Calculated properties

gadolinium-doped wurtzite Al0.83Sc0.17N (12.5% of cation sites), zero external stress, random alloy modelled by one Al34Sc8Gd6N48 SQS; DFT-r2SCAN (remark: the same calculation in r2SCAN+rVV10 missed its lab check); square of the thickness-mode electromechanical coupling factor k_t 13.7 %
amorphous SiO2 with 4.1 OH per nm², Mo(CO)6 adsorbed on a full inhibitor layer of 1,2,4-triazole (bound by triazole + OH* → C2H2N3* + H2O; 3.4 per nm²), 1.45 nm² cell; optB88-vdW//r²SCAN+rVV10 (remark: not checked against measurements; one patch of a glass that a learned potential made; the slab has a lower form); molecular ΔE_ads (negative for binding) -0.75 eV